First-principles data

r²SCAN+rVV10 predicts that the ZrSiSe–monolayer WS2 interface has a unrelaxed work of separation of 0.291 J/m², a spacing of 3.403 Å, a work function of the contact of 4.909 eV and a change of vacuum level on adding the sheet of 0.066 eV.